Computed values

[hybrid DFT (HSE06)] Hf₀.₅Zr₀.₅O₂ (polar orthorhombic, No. 29) doped with Sr and Ta on 3.12% and 6.25% of the cation sites respectively, fully relaxed, one Zr₁₅Hf₁₄Ta₂SrO₆₄ special quasirandom structure (SQS), single-domain, x_1 along the long axis and x_3 along P, with P referenced to fluorite (remark: not checked against measurements): piezoelectric charge coefficient (d33) = -1.6 pm/V, piezoelectric charge coefficient (d31) = -5.1 pm/V, piezoelectric charge coefficient (d32) = -1.9 pm/V, piezoelectric charge coefficient (d15) = -3.6 pm/V, piezoelectric charge coefficient (d24) = 7.3 pm/V, clamped-film piezoelectric coefficient d33,f along c = -3.49 pm/V
[DFT (r2SCAN)] wurtzite ZnO with Mn on 4.17% of the cation sites, stress-free, one quasi-random Zn46Mn2O48 cell, single domain (remark: the same calculation in r2SCAN+rVV10 missed its lab check; the gap is narrow, which makes responses unsure): piezoelectric charge coefficient (d33) = 12.0 pm/V, piezoelectric charge coefficient (d31) = -6.0 pm/V, piezoelectric charge coefficient (d15) = -13.4 pm/V, clamped-film piezoelectric coefficient d33,f along c = 5.81 pm/V
[DFT-PBEsol] polar Pca2₁ HfO₂ with anion-site C at 1.56% and charge-compensating O vacancies at 1.56% of the O sites, mechanically free, Hf₃₂CO₆₂ cell, monodomain, long axis as 1, polarization as 3, sign of P taken from the fluorite reference (remark: not checked against measurements): piezoelectric charge coefficient (d33) = -1.3 pm/V, piezoelectric charge coefficient (d31) = -2.6 pm/V, piezoelectric charge coefficient (d32) = -1.5 pm/V, piezoelectric charge coefficient (d15) = -1.9 pm/V, piezoelectric charge coefficient (d24) = 9.1 pm/V, clamped-film piezoelectric coefficient d33,f along c = -2.57 pm/V
[hybrid DFT (HSE06)] HfO₂ (polar orthorhombic, No. 29) doped with Sc and W on 12.5% and 6.25% of the cation sites respectively, fully relaxed, one Hf₂₆Sc₄W₂O₆₄ special quasirandom structure (SQS), single-domain, x_1 along the long axis and x_3 along P, with P referenced to fluorite (remark: not checked against measurements): piezoelectric charge coefficient (d33) = -2.2 pm/V, piezoelectric charge coefficient (d31) = -8.2 pm/V, piezoelectric charge coefficient (d32) = -1.5 pm/V, piezoelectric charge coefficient (d15) = -7.2 pm/V, piezoelectric charge coefficient (d24) = 4.4 pm/V, clamped-film piezoelectric coefficient d33,f along c = -4.17 pm/V